Compound	Case	Functional	Remark	Result
m-HfO2(-111), initially bare, θ(HCl) = 6.9 nm⁻²	1.31 nm² surface cell	r2SCAN+rVV10	a rebuilt layer, which a real surface needn't reach	shift of the vacuum level from the unmodified surface (against the potential deep in the slab) 1.44 eV
Al at the Cu(111)/Ru(0001) coincidence interface	areal solute density 1/0.72 nm⁻², commensurate 13:12 surface cells, θ = 16.1°, ε(Ru) = -2.7%, -2.7%	PBEsol	not checked against measurements; an idealized interface, with no sites tried inside the Ru	segregation energy from a substitutional site in bulk Cu (negative if bound) (most stable site) -0.34 eV
electron-induced heterolytic cleavage SiClI → SiI⁺ + Cl⁻ in the gas phase	-	PBE0-D3(BJ)//ωB97X-D3(BJ)	not checked against measurements	thermochemical threshold energy at 0 K 8.07 eV
boron–potassium neutral-atom pair in isolation	lowest electronic state found, classical scattering, repulsive part of the potential, vs. center-of-mass energy	scalar-relativistic r2SCAN	not checked against measurements	momentum-transfer cross section (at 100 eV) 2.06 Å²; momentum-transfer cross section (at 300 eV) 1.04 Å²; momentum-transfer cross section (at 1000 eV) 0.403 Å²; momentum-transfer cross section (at 3000 eV) 0.150 Å²